formula; system; method; remark; final-state contribution to the N 1s core-level shift relative to the substrate peak [eV]
AlN(0001) with three NH2 and one NH3 per four outermost Al atoms, one on each; "surface N atom (bonded to 2 H, N and Al; donating an H bond to N; 0.2 Å below the adsorbate-free surface's top heavy atom; one of 2 alike) beside reacted ClF3 (split into ClF2 (with no bond to the surface) and F (on H)), adsorption density 1.00 nm⁻²"; r2SCAN ΔSCF on r2SCAN+rVV10 geometries; "its lab check passed, but had no case like this; the slab has an unscreened polarization field; other products may be lower"; 0.88